formula, symmetry, case, functional, remark, E_vac − EF [eV]
Ta7Mo(100) surface, I4/mmm, t_film = 4.6 Å, DFT-PBEsol, -, 4.65
Sc5ZrIn4(110) surface, P4/mmm, t_film = 4.6 Å, HSE12s, -, 3.69
Nb6CP2, C2/m, "(110) surface, 9.5 Å film", DFT-r2SCAN, -, 3.68
Bi3S4, R-3m, "nanosheet, 2 layers thick", DFT-r2SCAN, doubtful, 4.81
Sr4ZnIn(110) surface, P4/mmm, t_film = 5.6 Å, SOGGA, -, 2.64
CaNiAgGe(100) surface, P4/nmm, t_film = 7.9 Å, MS-B86bl, -, 3.07
FeCo2B(010) surface, Pnma, t_film = 9.8 Å, DFT-PBEsol, -, 4.33
RhNiCuGa, F-43m, "(110) surface, 10.2 Å film", DFT-PBEsol, -, 4.95
HfTiN2(11-20) surface, P63/mmc, t_film = 7.7 Å, r2SCAN+SOC, -, 3.49
MgZrNi2, -, "slab model of the (010) surface, about 10 Å thick, orientation given in the ordered crystal's axes, with zinc in place of the outermost magnesium", DFT-PBEsol, -, 3.92
MgSc3Pd2, -, "(110) film, about 12 Å thick, with Cd for the outermost Mg", GAM, -, 3.44
discandium carbide(10-10) surface, P-3m1, t_film = 14.2 Å, DFT-PBEsol, -, 2.79
WRh(110) surface, P4/mmm, t_film = 7.7 Å, MS-PBEl, -, 4.58
Pb4SnSeTe4, R-3m, "(11-20) surface, 6.7 Å film", DFT-PBEsol, -, 4.20
Ca8RhAg2(110) surface, C2/m, t_film = 10.0 Å, SOGGA, -, 2.70
Ni2AgCuIn8(110) surface, P422, t_film = 13.9 Å, DFT-HSE06, -, 4.46
Pd2NiAu(11-20) surface, R-3m, t_film = 5.5 Å, r2SCAN+rVV10, -, 4.87
BiSb2GaSe6, -, "Zn atom occupying a Ga lattice site in a sheet, site fraction 1/4", DFT-r2SCAN, doubtful, 5.63
CN(010) surface, Pnnm, t_film = 10.6 Å, DFT-r2SCAN, doubtful, 4.33
Mn3Fe2Co, -, "(010) film, about 8 Å thick (on the ordered crystal's own axes), with Ni for the outermost Mn", DFT-r2SCAN, doubtful, 4.63
SrPdAuSn2(100) surface, P4/nmm, t_film = 9.3 Å, DFT-PBEsol, -, 3.99
CaInF6(001) surface, Fm-3m, t_film = 4.3 Å, r2SCAN+D3(BJ), -, 9.66
IrRh2Zn(100) surface, I4/mmm, t_film = 5.7 Å, optPBE-vdW, -, 5.31
Rh3Sn(111) surface, Pm-3m, t_film = 9.0 Å, SCAN+rVV10, -, 4.77